| formula | case | method | remark | net W growth per cycle (100 °C) [atoms/nm²] | net W growth per cycle (200 °C) [atoms/nm²] | net W growth per cycle (300 °C) [atoms/nm²] | net W growth per cycle (400 °C) [atoms/nm²] |
|---|---|---|---|---|---|---|---|
| W(CO)₆/CH₃CH₂OH thermal ALD process for W on W(110) | doses: 10 Pa for 2 s then 100 Pa for 10 s, with 5 s purges | a mean-field microkinetic model on optB88-vdW//rev-vdW-DF2 (worse than guessing on published processes) | this model missed its lab check; the model has no sink for the precursor's carbon, so any that stays limits growth; no growth of W, with solid C favoured; that may be false, as this functional puts deposition too far uphill | 0.00 | 0.00 | 0.00 | 0.00 |